otherwise H-saturated Ge(001)(2×1), reaction Si2H5* + H* → SiH2* + SiH4(g) (elimination from an adsorbed fragment; the group's SiH3 leaves with the other site's H, and its Si atom bonds to that site) at the two atoms of one dimer (Ge-Si2H5 and Ge-H), in-plane supercell area 2.56 nm² | rev-vdW-DF2//r2SCAN+rVV10 (remark: not checked against measurements; a lower path may exist; a spin crossing wasn't calculated) | activation energy 2.06 eV | backward barrier from the adsorbed products 1.18 eV